Calculated properties

1. Na3HClF (C2/m): r2SCAN+D3(BJ) (remark: doubtful: it includes the strain energy of another functional's geometry) energy of mixing from Na3HF2 and Na3HCl2 in the P-3m1 structure 61.02 meV/atom